ωB97M-V/SMD//B3LYP-D4 predicts that the first transition state in the aqueous cleavage of the Si-H bond of SiH(SiH3)2-H (a cluster model of silicon) by OH⁻ (no further explicit waters, etchant at 1 mol/L, associative path; at this point: Si-O forms) has a Si-H Wiberg bond order (bond to the leaving group) of 0.96, a central Si atomic charge (IAO) of 0.20 e and an IAO atomic charge on the departing H atom of -0.12 e.

ωB97M-V/SMD//B3LYP-D4 gives the first transition state in the aqueous cleavage of the Si-H bond of Si(OSiH3)3-H (a cluster model of silicon's native oxide) by water (helped by F⁻) (3 further explicit waters, etchant at 1 mol/L, associative path; at this point: Si-O forms and H transfer) a Si-H Wiberg bond order (bond to the leaving group) of 0.83, a central Si atomic charge (IAO) of 1.61 e, an IAO atomic charge on the departing H atom of -0.21 e and a Wiberg bond index of the forming Si–O bond of 0.38.

ωB97M-V/SMD//B3LYP-D4 predicts that the intermediate in the aqueous oxidation of the Si-H bond of SiF3-H by H2O2 (3 further explicit waters, etchant at 1 mol/L, multistep oxidation; at this point: adduct) has a Si-H Wiberg bond order (bond to the leaving group) of 0.80, a central Si atomic charge (IAO) of 1.78 e, an IAO atomic charge on the departing H atom of -0.24 e and a Si-O WBO (newly formed bond) of 0.51.

ωB97M-V/SMD//B3LYP-D4 predicts that the first transition state in the aqueous cleavage of the Si-H bond of SiH2(GeH3)-H (a cluster model of SiGe) by OH⁻ (3 further explicit waters, etchant at 1 mol/L, associative path; at this point: Si-O forms) has a Si-H Wiberg bond order (bond to the leaving group) of 0.95, a central Si atomic charge (IAO) of 0.48 e, an IAO atomic charge on the departing H atom of -0.15 e and a Wiberg bond index of the forming Si–O bond of 0.14.